When Ni3Sn4 in C2/m is calculated with r2SCAN, the discrepancy between the Ni d states below EF and those of Cu is 1.03 eV.
When NiMoP2 in P63/mmc, No. 194 is calculated with r2SCAN, the discrepancy between the Ni d states below EF and those of Cu is 0.44 eV.
We ran r2SCAN on SnNi2Te in P-6m2, No. 187 and found that its discrepancy between the Ni d states below EF and those of Cu is 0.93 eV.